DFT results

compound; symmetry; method; result
CaCoPN; P4/nmm; r²SCAN; total magnetic moment per atom 0.00 μB per atom
LiBiMgO₄; Imma, orthorhombic; r²SCAN; "formation energy relative to the convex hull 12 meV atom⁻¹; energy of cohesion 4.22 eV/atom; mass density 5.91 g/cm^3; DFT+SOC formation energy -1.732 eV/atom"
Zr₂GaP; P2₁/m, monoclinic; r²SCAN; worst-axis ρ0λ 28.4 ×10⁻¹⁶ Ω m²
Sr₃UZr₂N₆; C2/m, monoclinic; r²SCAN; worst-axis ρ0λ 36.2 ×10⁻¹⁶ Ω m²